Simulation summary

Crystal  Symmetry  Case  Method  Largest shift of a host atom [Å]
Ga3PO7  No. 160  neutral oxygen self-interstitial, 33-atom simulation cell  r2SCAN meta-GGA  0.659
GaAl3As2SbP  Pm  neutral As interstitial, 32-atom cell  DFT (PBEsol)  0.779
GeSi3O8  No. 5  neutral oxygen self-interstitial, 24-atom simulation cell  DFT (PBEsol)  0.636
zinc-blende BP  -  neutral boron self-interstitial, 54-atom simulation cell  DFT (PBE)  0.740
2H-MoSe2  P63/mmc  neutral Mo interstitial, 24-atom cell  PBE+D3(BJ)  1.032
moissanite-6H (SiC)  -  neutral oxygen interstitial, 48-atom simulation cell  DFT (PBEsol)  0.475
Al  Fm-3m  neutral N interstitial, 36-atom cell  DFT (PBEsol)  0.122
monoclinic NaOH  P21/m  neutral O interstitial, 24-atom cell  DFT (PBE)  0.300
SnGe4STe4  No. 1  neutral hydrogen interstitial, 30-atom simulation cell  rVV10  0.440
rutile MnF2  P42/mnm  neutral Li interstitial, 24-atom cell  DFT (PBE)  0.192
MoSeTe  No. 164  neutral tellurium self-interstitial, 24-atom simulation cell  rev-vdW-DF2  2.522
PtTe2  No. 164  neutral platinum self-interstitial, 27-atom simulation cell  DFT (PBEsol)  0.185
Zr2CSi  No. 26  neutral hydrogen interstitial, 32-atom simulation cell  r2SCAN meta-GGA  0.106
Cr3WO8  No. 65  neutral lithium interstitial, 24-atom simulation cell  DFT (PBEsol)  0.143
beta-Si3N4  -  neutral silicon self-interstitial, 28-atom simulation cell  DFT (PBEsol)  0.272
InYAl2N4  P3m1  neutral Al interstitial, 32-atom cell  DFT (PBE)  0.235
InZr2C MAX phase  No. 194  neutral boron interstitial, 32-atom simulation cell  r2SCAN meta-GGA  0.146
HfZr3O8  Pmm2  neutral O vacancy (site 3 of 6), 24-atom cell  DFT (PBE)  0.108
LaPt5  P6/mmm  neutral B interstitial, 36-atom cell  r2SCAN meta-GGA  0.872
MgSe2O5  Pbcn  neutral O vacancy (site 2 of 3), 32-atom cell  r2SCAN meta-GGA  0.185
AgLiCl2  No. 31  neutral chlorine self-interstitial, 32-atom simulation cell, +0.5% equibiaxial strain parallel to (001)  DFT (PBE)  1.516
Pd5InAs  P4/mmm  neutral As interstitial, 28-atom cell  DFT (PBEsol)  0.106
CuPt-ordered In2PAs  No. 160  neutral phosphorus self-interstitial, 28-atom simulation cell  DFT (PBEsol)  0.845
AlInPAs  No. 160  neutral arsenic self-interstitial, 32-atom simulation cell  r2SCAN meta-GGA  0.710
Mo2CB  No. 166  neutral boron self-interstitial, 28-atom simulation cell  DFT-LDA  0.287
Hf2ZrC3  P-3m1  neutral C interstitial, 24-atom cell  r2SCAN meta-GGA  0.306
LiCl  Immm  neutral Cl interstitial, under +1.6% of biaxial strain in the (110) plane, 32-atom cell  DFT (PBEsol)  1.166
ZrHf3Se8  No. 12  neutral zirconium self-interstitial, 24-atom simulation cell  PBE+D3(BJ)  0.123
Y2O3  No. 167  neutral lithium interstitial, 30-atom simulation cell  r2SCAN meta-GGA  0.344
B20 RuSi  -  neutral fluorine interstitial, 32-atom simulation cell  DFT (PBEsol)  0.705
cuprostibite (Cu2Sb)  -  neutral nitrogen interstitial, 24-atom simulation cell  DFT (PBE)  0.293
Pb5Se3Te2  No. 12  neutral copper interstitial, 30-atom simulation cell  DFT (PBEsol)  0.225